compound	space group	functional	result
Ir1 La2 Ru1	I4/mmm	r2SCAN+rVV10	energy of formation -0.30 eV per atom
Bi1 Cl1 O2 Zn1	P2$_1$/m	DFT-HSE06	calculated band gap 4.62 eV